Calculated properties

r²SCAN ΔSCF on r²SCAN+rVV10 geometries run on silanol-terminated α-quartz SiO₂(0001) slab (geminal SiOH: 9.7 nm⁻²), N atom (in C12H31N4W; bonded to H, 2 C and W; donating an H bond to O) of reacted W(NtBu)2(NMe2)2 (turned into C12H31N4W (with H from the slab, on O)), adsorption density 0.70 nm⁻² (remark: not checked against measurements; other products may be lower) finished: core-level N 1s binding-energy shift (relative to N bonded to 2 C and W in gaseous W(NtBu)2(NMe2)2) = 1.86 eV, initial-state part of the N 1s shift (relative to N bonded to 2 C and W in gaseous W(NtBu)2(NMe2)2) = 1.88 eV, final-state (screening) part of the N 1s shift (relative to N bonded to 2 C and W in gaseous W(NtBu)2(NMe2)2) = -0.02 eV